Simulation summary

ReSi (rhenium monosilicide) (space group P-6m2) by r²SCAN → ΔE_f -0.20 eV atom⁻¹; vs expt.: ReSi (P213): formation enthalpy = -52.7 kJ/mol (298 K)
ordered Mg0.5Zn0.5Cl2 (space group I4_1cd) by r²SCAN → magnetic moment per atom 0.00 μB per atom
PbIn2O4 (space group Pnma) by r²SCAN → computed E_g 2.60 eV
KBaNb2O6 (space group Fm-3m) by r²SCAN → G-modulus 114 GPa, Young's modulus (Y) 285 GPa
BeAlB3O7 (space group P-43m) by r²SCAN → average volume per atom 8.1 A^3/atom
Mg2CuAl3 (space group P6_3/mmc) by r2SCAN with the coupling to phonons → linear specific heat coefficient at the r2SCAN level 6.57 mJ/(mol K²)
LuBi3O6 (space group R-3) by r²SCAN → ΔE_f -1.86 eV atom⁻¹
Bi3Co2NbO9 (space group P2_1/c) by r2SCAN+U → G-modulus 52.8 GPa, Young's modulus (Y) 138 GPa